Calculated properties

At the RPA@PBEsol//r2SCAN+rVV10 level, PH3 adsorbed on a bare TiN(100) slab (associative (non-dissociative) adsorption at 0.86 nm⁻²) (remark: not checked against measurements; the program warned about an electronic state) shows a ΔE_ads (negative means binding) of -0.54 eV. At the PBE0-D3(BJ)/SMD//B3LYP-D4 level, HF2⁻-induced splitting of Ge(SiH3)2(OH)-SiH3 (SiGe model cluster) at its Ge–Si bond under aqueous conditions (3 extra explicit H2O, [etchant] = 1 M, direct route, no adduct) (remark: this method missed its lab check) shows a G_rel of the reactant complex (RC) at 25 °C, with the infinitely separated reactants set to zero of 19.2 kJ mol⁻¹ and a Gibbs free energy of the product complex relative to the separated reactants at 25 °C of 23.2 kJ mol⁻¹. According to RPBE on r2SCAN+rVV10 geometries, Zn (single atom) / free-standing pristine 1L 1T-TiS2 (remark: the same calculation in r2SCAN+rVV10 missed its lab check) has a binding energy at the most stable site, relative to the free atom (positive = bound) of 0.24 eV and an E_TS − E_free atom for penetration through the sheet of 1.88 eV. At the PBEsol + Boltzmann transport level, Pt2Si (I4/mmm) (remark: the same calculation in r2SCAN missed its lab check) shows an electrical resistivity due to phonon scattering at 373 K, current along a of 6.01 μΩ cm, a phonon-limited electrical resistivity along c at 373 K of 4.31 μΩ cm and a directionally averaged electron-phonon resistivity at 373 K of 5.31 μΩ cm.